- BH3 on hydroxylated α-quartz SiO2(0001) with 9.7 geminal (Q2) silanols per nm², coverage 0.70 per nm², intact: HSE06-D3//r²SCAN+rVV10 (remark: the same calculation in r2SCAN+rVV10 missed its lab check) adsorption energy (against half a free B2H6 molecule) 0.12 eV
- AlMe2Cl-adsorbed Si(111) slab with one Cl atom on each top Si atom, coverage 0.87 per nm², intact: r²SCAN+rVV10 (remark: not checked against measurements) adsorption energy (against half a free [AlMe2Cl]2 molecule) 0.34 eV
- H-covered GaN(0001) surface with (2×2) periodicity and N adatoms, reaction GaH(g) → GaH* (adsorption of a growth species), 1.05 nm² cell: RPBE//r²SCAN+rVV10 (remark: not checked against measurements; a bond of the slab itself opens) adsorption energy (negative if bound) -1.69 eV
- one H2 molecule on free-standing monolayer h-BN with a four-atom hole (one N and its three neighbours) whose 6 rim atoms each carry one H: rev-vdW-DF2 on r²SCAN+rVV10 geometries (remark: r2SCAN+rVV10 missed its lab check on the few such cases measured) adsorption energy (in its physisorption well, negative if bound) -0.070 eV